PbGeTeO₆(112̄0) surface (P312), 5.1 Å film | HISS+SOC (remark: doubtful: it includes the strain energy of another functional's geometry) | surface energy σ: 0.72 J m⁻²
IrNi₄Zn₅(1 1 0) surface (P4/mmm), 4.1 Å film | r²SCAN (remark: doubtful: it includes the strain energy of another functional's geometry) | surface energy σ: 1.65 J m⁻²
Sc₂HfGa(1 1 0) surface (P4/mmm), 9.0 Å film | HSE06 (remark: doubtful: it includes the strain energy of another functional's geometry) | surface energy σ: 1.34 J m⁻²
LiP (lithium monophosphide) (P2₁/c), (0 1 0) facet, 4.9 Å film | PBEsol | surface energy σ: 0.68 J m⁻²
half-Heusler ScNiSb (F-43m), (110) surface, 10.7 Å film | PET-OMat-S (machine-learned potential) | surface energy σ: 1.33 J m⁻²
CdZn₂S₃(1 0 0) surface (Imm2), 9.7 Å film | vdW-DF3-opt2 (remark: doubtful: it includes the strain energy of another functional's geometry) | surface energy σ: 0.57 J m⁻²
Pd₆Ge₂As(101̄0) surface (P6̄2m), 11.9 Å film | rMS-RPBEl (remark: doubtful: it includes the strain energy of another functional's geometry) | surface energy σ: 1.31 J m⁻²
GeTe (germanium(II) telluride) (P4/m), (1 1 0) facet, 13.8 Å film | MS2 | surface energy σ: 0.22 J m⁻²
Hf3Te (I-4), (110) surface, 7.9 Å film | optB86b-vdW (remark: doubtful: it includes the strain energy of another functional's geometry) | surface energy σ: 1.30 J m⁻²
Y₂Ni₃B₆(0 1 0) surface (Cmmm), 12.9 Å film | SevenNet-l3i5 (machine-learned potential) | surface energy σ: 2.56 J m⁻²
Fe4Co (P-3m1), (10-10) surface, 4.2 Å film | PBEsol (remark: doubtful) | surface energy σ: 3.18 J m⁻²
InAl₃AsSb₃(0 1 0) surface (Cm), 8.7 Å film | r²SCAN | surface energy σ: 0.56 J m⁻²
BaNbRhO₆(112̄0) surface (P312), 7.9 Å film | LDA (remark: doubtful: it includes the strain energy of another functional's geometry) | surface energy σ: 0.85 J m⁻²
TiPtGe₂(0 1 0) surface (Pmc2₁), 19.3 Å film | r²SCAN+rVV10 (remark: doubtful: it includes the strain energy of another functional's geometry) | surface energy σ: 1.66 J m⁻²
AgAl₃(1 1 0) surface (P4/nmm), 6.1 Å film | optB86b-vdW (remark: doubtful: it includes the strain energy of another functional's geometry) | surface energy σ: 1.12 J m⁻²
La₂Ni₂O₅(1 0 1) surface (P4₂/m), 8.3 Å film | r²SCAN+rVV10 | surface energy σ: 1.50 J m⁻²
Ti₂WRu(1 1 0) surface (P4/mmm), 4.3 Å film | r²SCAN+SOC | surface energy σ: 2.58 J m⁻²
hexagonal perovskite cesium trichlorovanadate(II), (101̄0) facet, 12.4 Å film | PET-OMat-S+D3(BJ) (machine-learned potential) (remark: not the ground state) | surface energy σ: 0.19 J m⁻²
V8Mo (I4/mmm), (100) surface, 17.9 Å film | r²SCAN | surface energy σ: 2.70 J m⁻²
Sc₃PdGa₂(1 0 1) surface (P4/mmm), 9.4 Å film | r²SCAN | surface energy σ: 1.57 J m⁻²
Sc₃Pt₃CuGe₂(101̄0) surface (P6̄2m), 22.7 Å film | PBEsol | surface energy σ: 1.87 J m⁻²
ZrV₂Ru₃(1 1 0) surface (P4/mmm), 4.2 Å film | r²SCAN | surface energy σ: 2.38 J m⁻²
Ti₃Ir₂In₃(101̄0) surface (P6̄2m), 12.6 Å film | PET-MAD-S 1.6 (machine-learned potential) | surface energy σ: 1.93 J m⁻²
SrLaO₄(0 1 0) surface (Cm), 10.1 Å film | r²SCAN | surface energy σ: 0.80 J m⁻²